LaAg5S4 (C2/m) | r2SCAN + SOC | r2SCAN gap with the coupling: 0.53 eV
C10H10FeN12O2 (P21/c) | r2SCAN + SOC | r2SCAN gap with the coupling: 1.20 eV
CsReOF6 (P21/c) | r2SCAN + SOC | r2SCAN gap with the coupling: 3.53 eV
rhombohedral AsO3Y (R-3, #148) | r2SCAN + SOC | r2SCAN gap with the coupling: 4.74 eV
rhombohedral ordered TlBr0.2Cl0.8 (R-3m, #166) | r2SCAN + SOC | r2SCAN gap with the coupling: 2.27 eV
rhombohedral Ca8Sb6Sr (R-3, #148) | r2SCAN + SOC | r2SCAN gap with the coupling: 1.28 eV
LBO (lithium triborate) | r2SCAN + SOC | r2SCAN gap with the coupling: 7.17 eV; vs lab value: band gap 7.75 eV (298 K, direct)
LiAg2VSe4 (I-42m) | r2SCAN + SOC | r2SCAN gap with the coupling: 0.33 eV
YAg3Co4O12 (Im-3) | r2SCAN + SOC | r2SCAN gap with the coupling: 0.68 eV
Ca2PoI2 (P-3m1) | r2SCAN + SOC | r2SCAN gap with the coupling: 1.96 eV
tetragonal Ca2Ga2H2O8Si (I-42m, #121) | r2SCAN + SOC | r2SCAN gap with the coupling: 4.36 eV
BiGeTe3 (P-31m) | r2SCAN + SOC | r2SCAN gap with the coupling: 0.00 eV